Simulation summary

- HfZrTi2N4 (hafnium zirconium titanium nitride) [Pmm2, No. 25]: SevenNet-l3i5 (machine-learned potential) formation energy -1.7 eV per atom
- intermetallic Ti4W [I4/m, No. 87]: rev-vdW-DF2 (remark: doubtful: it includes the strain energy of another functional's geometry) formation energy 0.0 eV per atom
- Ni3InN [Pm-3m]: r2SCAN (remark: without LO-TO splitting) highest-frequency Γ mode without LO–TO splitting 530 cm⁻¹
- intermetallic AuCu7 [Fm-3m, No. 225]: r2SCAN+rVV10 density of states N(E) averaged over approximately EF ± 0.2 eV 0.293 states/eV per atom